DFT results

formula, space group, theory, result
La4Au3Sn, Pmm2, r2SCAN meta-GGA, average QTAIM charge of La 1.46 e; average QTAIM charge of Au -1.51 e; average QTAIM charge of Sn -1.32 e
Y3NiPd2, P4/mmm, r2SCAN meta-GGA, average QTAIM charge of Y 1.60 e; average QTAIM charge of Ni -1.56 e; average QTAIM charge of Pd -1.61 e
Sr2Sb2S5, P21/c, r2SCAN+rVV10, average QTAIM charge of Sr 1.55 e; average QTAIM charge of Sb 1.20 e; average QTAIM charge of S -1.10 e
Ba2AgAl3Sn4, P-4m2, r2SCAN meta-GGA, average QTAIM charge of Ba 1.27 e; average QTAIM charge of Ag -0.43 e; average QTAIM charge of Al 0.80 e; average QTAIM charge of Sn -1.13 e